Computed values

- Li3PSe4 (I-42m, No. 121): PET-OMAD-S (machine-learned potential) elastic modulus C44 13.67 GPa, Hill-averaged Poisson ratio 0.378, v_L (polycrystal) 3.413 km/s, transverse sound velocity v_t of the polycrystalline aggregate 1.514 km/s, elastic-constant Debye temperature T_D 180.3 K
- CsRbO2 (cesium rubidium oxide) (C2/c, No. 15): r2SCAN volume 24.3 Å3/atom
- Y2ReRu2 (Immm): PBEsol elastic-constant Debye temperature T_D 270.0 K
- KCN5O2 (Cc), -1.5% biaxial strain in the (001) plane, other dimensions held: HSE06 avg. NN distance r_NN 1.451 angstrom, minimum first-shell distance around C 1.326 angstrom, maximum distance from C to its first-shell neighbors 1.421 angstrom